Li₈Sb₂Se (Immm, #71)
functional: r²SCAN
electron density of states mass: 0.47 m_e
effective density of conduction states at 300 K: 8.1e+18 per cm³
distance to the next conduction band: 1.73 eV
hole mass: 0.49 m_e
hole density of states mass: 1.6 m_e
effective density of valence states at 300 K: 5.1e+19 per cm³

Pr3Tl5 (Cmcm)
functional: r²SCAN
elastic constant (C44): 20.4 GPa
elastic constant (C55): 26.3 GPa
elastic constant (C66): 24.4 GPa

GaCeCsSe₄ (P2₁/m, #11)
functional: r2SCAN+rVV10
volume: 30.1 Å³ per atom

MgCeK₂Te₄ (P2/m, #10)
functional: HSE06
calculated least direct gap: 1.49 eV
calculated band gap with spin-orbit coupling: 1.06 eV
calculated least direct gap with spin-orbit coupling: 1.32 eV

tellurium disulfide (C2, #5)
functional: r2SCAN+rVV10
electron mass (along b): 0.46 m_e
electron mass (at 18° from c): 1.4 m_e
electron mass (at 18° from the normal to the bc plane): 1.8 m_e

Sn₇AuHf₁₀ (P3̄1m, #162)
functional: r²SCAN
states at the Fermi level: 0.55 per eV per atom

Tl₂Pd₃Sr (P6/mmm, #191)
functional: r²SCAN
resistivity times mean free path along worst axis: 56.5 ×10⁻¹⁶ Ω m²

AuPtSe₄ (C2/m, #12)
functional: r2SCAN+rVV10
plasma frequency: 4.78 eV
rms Fermi velocity: 7.54 ×10⁵ m/s
resistivity times mean free path: 17.1 ×10⁻¹⁶ Ω m²
lowest plasma frequency: 2.53 eV
highest plasma frequency: 5.85 eV
resistivity times mean free path along best axis: 12.0 ×10⁻¹⁶ Ω m²

CaRhCuGe2 (I-4m2)
functional: r²SCAN
formation energy: -0.57 eV per atom

PdPtTe3 (R-3)
functional: r2SCAN+rVV10
interband ε2 (3 eV): 10
interband ε2 (5 eV): 5.6

Ag₂IF·H₂O (P2₁, #4)
functional: r2SCAN+rVV10
elastic constant (C46): -2.2 GPa

ZnNiSrBa (R3m, #160)
functional: r2SCAN+rVV10
plasma frequency: 2.57 eV
rms Fermi velocity: 4.03 ×10⁵ m/s
resistivity times mean free path: 32.6 ×10⁻¹⁶ Ω m²
lowest plasma frequency: 2.54 eV
highest plasma frequency: 2.62 eV
resistivity times mean free path along best axis: 32.2 ×10⁻¹⁶ Ω m²

Au₄LaCa₂Ba (R3̄m, #166)
functional: r²SCAN
shear modulus: 16.8 GPa
Young's modulus: 44.5 GPa
Poisson ratio: 0.32
density: 8.73 g/cm³
hydrostatic bulk modulus: 36.6 GPa
universal anisotropy index: 2.3

Hf₃Sr₅F₂₂ (P2₁2₁2, #18)
functional: HSE06
calculated band gap: 8.71 eV

CuRa₂O₂Br (R3̄m, #166)
functional: r2SCAN+rVV10
mean Bader charge (Ra): 1.57 e
mean Bader charge (Cu): 0.41 e
mean Bader charge (O): -1.36 e
mean Bader charge (Br): -0.82 e

Os₃MnZr₂ (R3̄m, #166)
functional: r²SCAN
site moments (Zr): -0.12 μB
site moments (Mn): 3.06 μB
site moments (Os): -0.11 μB

kesterite-type ZnAg₂GeS₄
functional: r²SCAN
hole mass (in the ab plane): 1.2 m_e
hole mass (along c): 0.90 m_e

C17H16N2O (P1)
functional: r2SCAN+rVV10
formation energy: -0.05 eV per atom

Sn₃GaNi₁₂ (P4/mmm, #123)
functional: r²SCAN
remark: metallic, and in good metals electrons carry most of the heat
bulk over shear modulus: 2.15
longitudinal sound speed: 5.64 km/s
transverse sound speed: 3.02 km/s
mean sound speed: 3.37 km/s
Debye temperature: 436 K
minimum lattice thermal conductivity: 1.2 W/(m K)

FeEuOSe (P4/nmm, #129)
functional: r²SCAN
net magnetic moment: 0.75 μB per atom

ordered CaTe₀.₈Se₀.₂ (Immm, #71)
functional: r2SCAN+rVV10
bulk modulus: 43 GPa

Al₄Au₄Ba (P4₂/nmc, #137)
functional: r²SCAN
permittivity at 633 nm (ε1): -8.6
permittivity at 633 nm (ε2): 17

AgAlCr4Se8 (F-43m)
functional: r2SCAN + SOC
spin magnetisation: 0.46 T

CoErSi₂ (Cmcm, #63)
functional: r²SCAN
remark: metallic, and in good metals electrons carry most of the heat
electronic thermal conductivity by Wiedemann Franz at 300 K: 33 W/(m K)
bulk over shear modulus: 2.13
longitudinal sound speed: 5.48 km/s
transverse sound speed: 2.94 km/s
mean sound speed: 3.29 km/s
Debye temperature: 391 K
minimum lattice thermal conductivity: 1.0 W/(m K)